| Compound | System | Theory | Remark | Result |
|---|---|---|---|---|
| amorphous In-Ga-Zn oxide (In:Ga:Zn = 1:1:4) | O atom (neighbours Zn at 1.92 Å (which has 4 O), Zn at 2.01 Å (4 O), In at 2.18 Å (4 O), In at 2.21 Å (6 O); 3.31 Å from the defect) at an O vacancy (charge +1; the missing O was bonded to 2 In and 2 Zn; nearest metals In at 1.7 Å, Zn at 2.0 Å, Zn at 2.3 Å, Ga at 3.0 Å and In at 3.1 Å) | HSE06 on r2SCAN geometries | not checked against measurements; a learned potential made the glass; this form is never the stable one in HSE06 | A_iso(¹⁷O) -42.4 MHz; principal ¹⁷O hyperfine coupling constant of smallest magnitude -32.8 MHz; intermediate-magnitude ¹⁷O A-tensor principal component -32.9 MHz; principal ¹⁷O HFCC (largest in magnitude) -61.5 MHz |
| unimolecular decomposition of As₂H₄ to 2 AsH₂ in the gas phase | parent molecule: diarsane | r2SCAN-D4//ωB97X-D3(BJ) | not checked against measurements | ΔE_diss(0 K) 1.99 eV |
| wurtzite Al₀.₇₅Sc₀.₂₅N with Ca on 2.08% of the cation sites and O on 2.08% of the anion sites | stress-free, one quasi-random Al35Sc12CaN47O cell | r²SCAN | the same calculation in HSE06 missed its lab check | calculated E_gap (counting any defect levels) 3.64 eV |
| OH-terminated m-HfO₂(001) (7.6 bridging OH nm⁻²) | C atom (in C3H9Si; bonded to 3 H and Si; one of 3 alike) of reacted SiMe3Cl (split into C3H9Si (on O) and Cl (on Hf)), coverage 0.95 per nm² | HSE06 ΔSCF on r2SCAN+rVV10 geometries | not checked against measurements; other products may be lower | C 1s binding energy minus that of C bonded to 3 H and one Si in Si(CH3)3Cl gas -1.27 eV |
| aqueous conversion of [V(OH)3(H2O)3] (octahedral, triplet) to [V(OH)3(H2O)2] (trigonal bipyramidal, triplet) | balanced by liquid water | PBE0-D3(BJ)/SMD//B3LYP-D4 with no outer waters | not checked against measurements | standard free energy change ΔG° at 25 °C -23.1 kJ/mol |
| gaseous Pd(hfac)⁺ | singlet, cation of: (hexafluoroacetylacetonato)palladium | ωB97X-D3(BJ) | - | Hirshfeld atomic charge of Pd 0.90 e; Hirshfeld charge on the hexafluoroacetylacetonato ligand 0.10 e |
| As in place of one Mo atom 2.3 Å below the stepped Mo(321) surface | - | RPBE on rescaled rev-vdW-DF2 geometries | the same calculation in rev-vdW-DF2 missed its lab check on pure metals | ΔE_sub (As from AsH₃(g) − 3/2 H₂(g), Mo to Mo(s)) 0.32 eV; segregation energy ΔE_seg referenced to a like site 4.0 Å beneath the surface (negative values favour this site) 0.13 eV |
| dissociation of adsorbed CHCHCHCHC into adsorbed CCHCHCHC and H on Ru(101̄5) | - | harmonic transition-state theory on r2SCAN+rVV10//rev-vdW-DF2 | the same calculation in rev-vdW-DF2 missed its lab check on barriers | log10 of the reverse rate constant in s⁻¹ at 300 °C, per site at unit coverages 5.7 |
| Ge-O bond breaking by acid hydrolysis (H₃O⁺, aqueous) in the Ge(OH)₃-OGeH₃ cluster model of GeO₂ | 3 further explicit waters, etchant at 1 mol/L, an alternative to the lowest path found, associative path | r2SCAN-D4/SMD//B3LYP-D4 | this method missed its lab check; probably too high, as the hydronium must stay beside the bond | activation free energy at 25 °C (largest rise from the reactants or any earlier minimum) 48.6 kJ/mol |
| Ne + Tl system (two neutral atoms in free space) | lowest electronic state found, relative to the separate atoms | scalar-relativistic CCSD(T) | not checked against measurements; lacks spin-orbit coupling, which matters here | two-body interaction energy at 0.9 Å separation 163.7 eV; two-body interaction energy at 1 Å separation 106.4 eV; two-body interaction energy at 1.1 Å separation 69.77 eV; two-body interaction energy at 1.2 Å separation 44.98 eV; two-body interaction energy at 1.3 Å separation 29.12 eV; two-body interaction energy at 1.4 Å separation 19.01 eV |
| aqueous-phase oxidation of the Ge-H bond in the GeH₂(GeH₃)-H cluster model of Ge by the HO₂⁻ anion | 3 further explicit waters, etchant at 1 mol/L, one-step oxidation | ωB97M-V/C-PCM//B3LYP-D4 | this method missed its lab check; B3LYP-D4 and ωB97M-V disagree, so the saddle may be misplaced; probably too high, as this functional overestimates saddles with a long O-O bond; ωB97M-V's barriers for Ge and SiGe are far above those from measured etch rates | activation free energy at 25 °C (largest rise from the reactants or any earlier minimum) 152.5 kJ/mol; log₁₀(k_TST/s⁻¹) per bond (25 °C, [etchant] = 1 M) -13.9 |
| w-AlN(0001) capacitor with SrO-terminated SrRuO₃(001) electrodes under short-circuit boundary conditions | 8 cation planes thick, cubic perovskite SrRuO3 strained to fit the film, abrupt single-domain model | spin-polarized r2SCAN+rVV10 on geometries relaxed without spin | the same calculation in HSE06 missed its lab check; an electrode reconstructed; carriers spilled into the film in r2SCAN+rVV10, so barriers and fields reflect a pinned band edge, not the interface | electron barrier Φe at the interface with negative bound polarization charge 5.12 eV; electron barrier height for polarization directed toward the interface 0.04 eV; EF − EV at the interface that the polarisation points away from -0.39 eV; Φp (P pointing toward the interface) 4.69 eV |
| Al-substituted rutile TiO₂ (24-f.u. supercell, 2 Al_Ti, 1 oxygen vacancy) | lowest arrangement found, stress-free, space group Amm2, the ideal rutile cell's axes a ≤ b, single domain at 0 K and fixed strain | r2SCAN+rVV10 with PBEsol's Born charges and ε∞ | this method missed its lab check; functionals disagree on whether it's polar; the cell is polar, so this may be a frozen ferroelectric's response; undoped rutile TiO2 comes out much too soft | ΔD/(ε0 ΔE) along c between E = ±1 MV/cm 212; induced dipole moment per unit volume along c in a 1 MV/cm field 18.70 μC cm⁻²; Wst (1 MV/cm, E ∥ c) 7.33 J/cm³ |
| the gas-phase ion-pair formation e⁻ + SnH(OMe)3 → Sn(OMe)3⁺ + H⁻ + e⁻ | - | r2SCAN-D4//ωB97X-D3(BJ) | not checked against measurements | thermochemical threshold at 0 K 9.76 eV |
| amorphous mixed oxide of indium, gallium and zinc in the atomic proportions 3:1:2 | O atom (bonded to 2 In, 1 Ga and 1 Zn; to 2 In and 1 Ga without the defect; 3.23 Å from the defect) at interstitial H (charge -1; as a hydroxyl; nearest metals Ga at 2.4 Å, In at 2.6 Å, Zn at 2.7 Å, In at 2.7 Å and In at 2.9 Å) | r²SCAN | such values missed their lab check; a learned potential made the glass; metals trap two of the electrons, and in HSE06 such forms are almost never as stable as charge +1; includes a lasting rearrangement of the glass | ¹⁷O quadrupole coupling C_Q (eQV_zz/h) 3.63 MHz; EFG tensor asymmetry 0.55 |
| Ga-substituted rutile TiO₂ (8-f.u. supercell, 2 Ga_Ti, 1 oxygen vacancy) | lowest arrangement found, (110) film clamped to the lattice of SnO2, space group P1, the ideal rutile cell's axes a ≤ b, single domain at 0 K and fixed strain | LDA | the same calculation in r2SCAN+rVV10 missed its lab check; for one orientation of the dopants; the cell is polar, so this may be a frozen ferroelectric's response; undoped rutile TiO2 comes out much too soft | smallest principal static dielectric constant εs,min 31.8; middle principal value of the diagonalised static permittivity tensor 39.1; largest principal static dielectric constant 60.6 |